Simulation summary

Formula & Space group & System & Theory & ⟨d$_{NN}$⟩ [Å] & Film thickness measured between the outermost atomic centers [Å] & Shortest interatomic distance d$_{min}$ [Å] \\
\hline
GaAlNAs & R3m & (11-20) surface, 5.4 Å film & DFT (r2SCAN) & 1.999 & 4.525 & 1.798 \\